First-principles data

HfWN2 (space group P-6m2) by DFT-PBEsol → volume 10.6 Å³ per atom